Computed values

HSE06+BSE gives Rb2GeF4Br2 in I4/mmm a binding energy of the lowest direct exciton of 2.166 eV, an energy of the lowest bright exciton of 4.075 eV and a refractive index at 589 nm with excitons of 1.671.

MACE-MPA-0 (machine-learned potential) predicts that CuPd2Sc3 in #123 has a lowest optical phonon at the zone centre (negative if imaginary) of 74.49 cm⁻¹.

PET-MAD-S 1.6+D3(BJ) (machine-learned potential) predicts that Al3InSb2As2 in #8 (ε_biax = +1.6% in the (010) plane) (remark: without LO-TO splitting) has a top optical phonon of 346 cm-1.

GFN1-xTB (tight binding) gives Cu7Ag in #225 (remark: without LO-TO splitting) a top optical phonon of 184 cm-1.